Simulation summary

| Formula | Symmetry | Theory | Result |
|---|---|---|---|
| orthorhombic CsMoO₂(PO₄) | Fddd, #70 | DFT-r2SCAN | electron effective mass along a 3.3 m_e; m_e*[001] 9.6 m_e |
| cubic perovskite SrNbO₃ | Pm3̄m, #221 | DFT-r2SCAN | electronic density of states at the Fermi level N(E_F) 0.24 per eV per atom |
| monoclinic Mg(H₂SO₄)₂(HSO₄)₂ | P2₁/c, #14 | r2SCAN+rVV10 | elastic stiffness constant C44 12.6 GPa; elastic stiffness constant C55 17.7 GPa; elastic stiffness constant C66 29.7 GPa; elastic stiffness constant C15 -4.5 GPa; elastic stiffness constant C25 -4.1 GPa; elastic stiffness constant C35 4.3 GPa |
| orthorhombic YAgGa | Imm2, #44 | DFT-r2SCAN | hyperbolic bandwidth 0.00 eV; absorptive part ε_2 of the interband dielectric function averaged from 800 to 2500 nm 30 |